α-quartz SiO₂ in P3₂21, no. 154, aluminum-carbon pair (AlSi–CSi), charge -1, atom: O with 1 C at 1.32 Å and 1 Al at 1.77 Å, 1.3 Å from the defect by r2SCAN → ground-state partial charge on oxygen from Bader analysis -1.39 e, defect-induced change in the Bader charge on oxygen 0.23 e